r2SCAN+U gives monoclinic As1 Cu1 Fe1 O6 (C2/c) a shear elastic modulus of 63.2 GPa, a Young's modulus E of 165 GPa, a Poisson ratio of 0.30, a mass density of 5.47 g/cm^3, a K of 118 GPa and a universal anisotropic index of 2.3.

DFT-r2SCAN gives Cu2CdGeSe3S (Cm) a shear elastic modulus of 26.0 GPa, a Young's modulus E of 69.1 GPa, a Poisson ratio of 0.33, a mass density of 5.43 g/cm^3, a K of 66.9 GPa and a universal anisotropic index of 0.91.